First-principles data

W₆Mo (I4/mmm, #139) was studied in r2SCAN, where its calculated bandgap energy equals 0.0 eV.